Crystal  Space group  System  Theory  Remark  Result
In2ZrN2S2  P-6m2  at 2 GPa  BLYP  -  mean atomic volume 18.7 A^3/atom
spinel magnesium thioaluminate  -  -  PBE  -  theoretical density 2.558 g/cc; average nearest-neighbor distance 2.433 Å; a-axis length 10.24 Å; average distance from the Mg site to its 4 nearest neighbors 2.429 Å
L10 AuCu  -  (001) biaxial strain, ε = +1%  PBE  without LO-TO splitting  ω_max(Γ) 183 cm⁻¹
YPb2NbO6  P4/mmm  on the lattice of ScPb2NbO6  PBEsol  doubtful  hole effective mass (harmonic mean over directions) 0.650 mₑ